Calculated properties

Crystal	Space group	Theory	²²⁹Th NQCC [MHz]
K3ThF7	Cm	r²SCAN	624.5